Simulation summary

Compound, Space group, System, Theory, Remark, Result
intermetallic CuAl2, "I4/mcm, no. 140", "N_i, most stable position, N coordination: 4 Al, N source: N2(g)", DFT-r2SCAN, not checked against measurements, solution energy (without zero-point energy) -1.46 eV; solution energy (with zero-point energy) -1.44 eV
an extra Cu atom in amorphous Pd80Si20, -, "relaxed from the largest voids, mean over sites", RPBE on r²SCAN geometries, not checked against measurements; a learned potential made the glass, solution energy (against bulk Cu) 0.34 eV
W interstitial in a-TaB2, -, "relaxation started from the biggest holes in the network, averaged over sites", DFT-r2SCAN, not checked against measurements; a learned potential made the glass; the glass settled further at some sites, solution energy (against bulk W) 0.63 eV
RhSi (rhodium silicide), "Pnma, no. 62", "O at a vacancy trap on the Si sublattice, O coordinated by 2 Si and 1 Rh, vacancy formation energy included, O from H2O releasing H2, removed Si referenced to elemental Si", r²SCAN+rVV10 on rescaled r²SCAN geometries, not checked against measurements, solution energy (without zero-point energy) 4.05 eV; solution energy (with zero-point energy from r2SCAN) 3.81 eV
single Ir atom inserted into an amorphous SiCN:H network with 39 at.% H, -, "charge state 0, averaged over the lowest-energy site in each cell", HSE06 on r²SCAN geometries, not checked against measurements; the glass is a bond-switching model, solution energy (against a free Ir atom) -4.69 eV
an extra Mo atom in amorphous Ga2O3, -, "charge +4, Fermi level at mid-gap, mean over cells' lowest sites", DFT-r2SCAN, not checked against measurements; a learned potential made the glass, solution energy (against bulk Mo) -2.10 eV; solution energy (against a free Mo atom) -7.71 eV
WSi2, I4/mmm, "Mo on W's site, rich limits set by the pure elements or spontaneous vacancies, ignoring other compounds", RPBE on r²SCAN geometries, not checked against measurements; may not be converged with the cell's size, "solution energy (W-rich, Mo from bulk Mo) -0.48 eV; solution energy (Si-rich, Mo from bulk Mo) -1.39 eV"
K interstitial in a-Zr2Al2O7, -, "net charge +1, Fermi energy at midgap, cell average over ground-state sites", DD-PBE0 on r²SCAN geometries, not checked against measurements; a learned potential made the glass, solution energy (against a free K atom) -1.66 eV
intermetallic ScAl, "Pm-3m, no. 221", "O at a vacancy trap on the Al sublattice, O coordinated by 1 Al and 4 Sc, vacancy formation energy included, O from H2O releasing H2, removed Al referenced to elemental Al", r²SCAN+rVV10 on rescaled r²SCAN geometries, not checked against measurements, solution energy (without zero-point energy) -1.67 eV; solution energy (with zero-point energy from r2SCAN) -1.89 eV
borophosphosilicate glass with three B and two P to 14 Si (modelled as Si28B6P4O75), -, "one CH4 molecule, at one cell's lowest site, centred 2.88 Å from the nearest atom of the undisturbed glass, closest contact H to O 2.61 Å", PBE0-D3(BJ) on r²SCAN+rVV10 geometries, not checked against measurements; the glass is a bond-switching model, "solution energy (from the free gas, negative if bound) -0.21 eV"
ZrN (zirconium nitride), "Fm-3m, no. 225", Ni_i, DFT-r2SCAN, not checked against measurements, solution energy (against bulk Ni) 5.82 eV
NiSi (nickel silicide), "Pnma, no. 62", Y_Si, PBEsol on r²SCAN geometries, not checked against measurements, solution energy (against bulk Y and bulk Si) 1.38 eV
MoN (molybdenum nitride), "Pnma, no. 62", "W_Mo, chemical potentials bounded by the elemental phases or spontaneous vacancy formation, competing compounds not considered", DFT-r2SCAN, "not checked against measurements; the perfect host can distort, which makes this less sure", "solution energy (Mo-rich, W from bulk W) 0.38 eV; solution energy (N-rich, W from bulk W) -0.64 eV"
amorphous HfO2, -, "one N2 molecule, at one cell's lowest site, centred 2.47 Å from the nearest atom of the undisturbed glass, closest contact N to O 2.50 Å", r²SCAN+rVV10, "not checked against measurements; a learned potential made the glass; for the intact gas, which may also react with the glass", "solution energy (from the free gas, negative if bound) 0.48 eV; zero-point correction to the solution energy 0.07 eV"
carbon-doped oxide (SiCOH) with one CH3 for every three Si (amorphous Si30C10O55H30 model), -, "one CO molecule, most stable site in a single supercell, center 2.81 Å from the nearest unperturbed host atom, shortest guest–host distance d(C–H) = 2.87 Å", rev-vdW-DF2 on r²SCAN+rVV10 geometries, not checked against measurements; the glass is a bond-switching model, "solution energy (from the free gas, negative if bound) -0.24 eV"
Na atom inserted into amorphous SiOCN containing 11% H, -, "net charge +1, Fermi energy at midgap, cell average over ground-state sites", HSE06 on r²SCAN geometries, not checked against measurements; the glass is a bond-switching model; the glass settled further in some cells, solution energy (against a free Na atom) -2.49 eV
RuSi (ruthenium silicide), "Pm-3m, no. 221", "O at a vacancy trap on the Ru sublattice, O coordination: 2 Si + 1 Ru, vacancy E_f included, O ref.: H2O with H2 evolved, Ru ref.: pure element", r²SCAN+rVV10 on rescaled r²SCAN geometries, not checked against measurements, solution energy (without zero-point energy) 3.63 eV; solution energy (with zero-point energy from r2SCAN) 3.42 eV
SiO2 (amorphous), -, "one Kr atom, most stable site in a single supercell, center 3.09 Å from the nearest unperturbed host atom, shortest guest–host distance d(Kr–O) = 3.16 Å", rev-vdW-DF2 on r²SCAN+rVV10 geometries, not checked against measurements; a learned potential made the glass, "solution energy (from the free gas, negative if bound) -0.18 eV"
Al2O3 (amorphous), -, "one N2 molecule, most stable site in a single supercell, center 2.38 Å from the nearest unperturbed host atom, shortest guest–host distance d(N–Al) = 2.24 Å", PBE0-D3(BJ) on r²SCAN+rVV10 geometries, "not checked against measurements; a learned potential made the glass; for the intact gas, which may also react with the glass", "solution energy (from the free gas, negative if bound) 0.61 eV"
hydrogenated amorphous silicon carbonitride (SiCN:H) with 39% H (modelled as Si36N22C28H54), -, "one Ne atom, at one cell's lowest site, centred 2.33 Å from the nearest atom of the undisturbed glass, closest contact Ne to H 2.34 Å", r²SCAN+rVV10, not checked against measurements; the glass is a bond-switching model, "solution energy (from the free gas, negative if bound) -0.13 eV; zero-point correction to the solution energy 0.01 eV"
Ca interstitial in a-Si4O5N2, -, "net charge +1, Fermi energy at midgap, cell average over ground-state sites", HSE06 on r²SCAN geometries, not checked against measurements; a learned potential made the glass, solution energy (against a free Ca atom) -3.38 eV
an extra Cu atom in amorphous Y2Si2O7, -, "charge 0, mean over cells' lowest sites", PBEsol on r²SCAN geometries, not checked against measurements; a learned potential made the glass, solution energy (against bulk Cu) 2.83 eV; solution energy (against a free Cu atom) -1.25 eV
organosilicate glass (SiCOH) with CH2 as a quarter of its bridges (modelled as Si32C16O48H32), -, "one He atom, at one cell's lowest site, centred 2.35 Å from the nearest atom of the undisturbed glass, closest contact He to H 2.42 Å", r²SCAN on r²SCAN+rVV10 geometries, not checked against measurements; the glass is a bond-switching model, "solution energy (from the free gas, negative if bound) 0.02 eV"
single Bi atom inserted into an amorphous SiCN:H network with 39 at.% H, -, "charge state 0, averaged over the lowest-energy site in each cell", r²SCAN+rVV10 on r²SCAN geometries, not checked against measurements; the glass is a bond-switching model; the glass settled further in some cells, solution energy (against bulk Bi) 1.52 eV; solution energy (against a free Bi atom) -1.03 eV
Cu interstitial in a-Sc2O3, -, "net charge +1, Fermi energy at midgap, cell average over ground-state sites", DD-PBE0 on r²SCAN geometries, not checked against measurements; a learned potential made the glass, solution energy (against a free Cu atom) -2.37 eV
intermetallic Al3Sc, "Pm-3m, no. 221", "Ta_Al, chemical potentials bounded by the elemental phases or spontaneous vacancy formation, competing compounds not considered", PBEsol on r²SCAN geometries, not checked against measurements, "solution energy (Al-rich, Ta from bulk Ta) 1.28 eV; solution energy (Sc-rich, Ta from bulk Ta) 0.65 eV"
an extra Cu atom in amorphous GeS2, -, "charge -1, Fermi level at mid-gap, mean over cells' lowest sites", HSE06 on r²SCAN geometries, not checked against measurements; a learned potential made the glass; the guest binds to a flaw of the glass in some cells, solution energy (against a free Cu atom) -3.52 eV
Si40C44H60 model of a-SiC:H at 42 at% H, -, "one HF molecule, deepest energy well in a single cell, centered 2.49 Å from the closest atom of the undisturbed matrix, with a closest H–H contact of 1.59 Å", r²SCAN+rVV10, not checked against measurements; the glass is a bond-switching model, "solution energy (from the free gas, negative if bound) -0.43 eV; zero-point correction to the solution energy 0.05 eV"
Mo interstitial in a-In2O3, -, "charge state 0, averaged over the lowest-energy site in each cell", PBEsol on r²SCAN geometries, not checked against measurements; a learned potential made the glass; charge or spin leaves the guest in some cells, solution energy (against bulk Mo) -0.61 eV; solution energy (against a free Mo atom) -7.72 eV
TiN, Fm-3m, "Zn on Ti's site, rich limits set by the pure elements or spontaneous vacancies, ignoring other compounds", optB86b-vdW on r²SCAN geometries, not checked against measurements, "solution energy (Ti-rich, Zn from bulk Zn) 3.21 eV; solution energy (N-rich, Zn from bulk Zn) 0.70 eV"
single Al atom inserted into an amorphous SiCN:H network with 39 at.% H, -, "net charge +2, Fermi energy at midgap, cell average over ground-state sites", HSE06 on r²SCAN geometries, not checked against measurements; the glass is a bond-switching model; charge or spin leaves the guest in some cells; an electronic state is unsure; the glass settled further in some cells, solution energy (against a free Al atom) -0.65 eV
V2N (vanadium nitride), "P-31m, no. 162", "Cu_N, most favorable crystallographically distinct site, rich conditions limited only by the pure elements or spontaneous vacancies, no other intermetallics or compounds included", DFT-r2SCAN, not checked against measurements, "solution energy (V-rich, Cu from bulk Cu) 3.54 eV; solution energy (N-rich, Cu from bulk Cu) 6.82 eV"